{"formula": "H-terminated 4H-SiC(0001̄) (except at the reaction site)", "case": "reaction SiH3* + H* → SiH2* + H2(g) (elimination from an adsorbed fragment; the group's H leaves with the other site's H) at two neighbouring top atoms (C-SiH3 and C-H), simulation cell of area 0.98 nm²", "xc": "r2SCAN+rVV10", "H-H distance at the transition state (a bond that the reaction forms) [Å]": 0.90, "Si-H distance at the transition state (a bond that the reaction breaks) [Å]": 1.82, "C-H distance at the transition state (a bond that the reaction breaks) [Å]": 1.74, "lower bound on the transition state's imaginary frequency [cm-1]": 1126}